Computed values

According to scalar-relativistic ωB97M-V, an isolated pair of neutral Re and Os atoms (lowest electronic state found, head-on collision, by centre-of-mass energy) (remark: not checked against measurements; lacks spin-orbit coupling, which matters here) has a distance of closest approach r<sub>0</sub> at E = 1 eV of 1.774 Å, a distance of closest approach r<sub>0</sub> at E = 3 eV of 1.706 Å, a distance of closest approach r<sub>0</sub> at E = 10 eV of 1.586 Å, a distance of closest approach r<sub>0</sub> at E = 30 eV of 1.422 Å and a distance of closest approach r<sub>0</sub> at E = 100 eV of 1.205 Å.
At the scalar-relativistic CCSD(T) level, an isolated pair of neutral Ru and Bi atoms (lowest electronic state found, head-on collision, by centre-of-mass energy) (remark: not checked against measurements) shows a distance of closest approach r<sub>0</sub> at E = 300 eV of 1.010 Å.
According to scalar-relativistic LDA, a two-atom system of uncharged Hf and Hg in free space (lowest state identified, atoms colliding head-on, vs. initial relative kinetic energy) (remark: not checked against measurements; lacks spin-orbit coupling, which matters here) has a distance of closest approach r<sub>0</sub> at E = 1 eV of 2.185 Å, a distance of closest approach r<sub>0</sub> at E = 3 eV of 2.034 Å, a distance of closest approach r<sub>0</sub> at E = 10 eV of 1.795 Å, a distance of closest approach r<sub>0</sub> at E = 30 eV of 1.538 Å, a distance of closest approach r<sub>0</sub> at E = 100 eV of 1.251 Å and a distance of closest approach r<sub>0</sub> at E = 300 eV of 1.007 Å.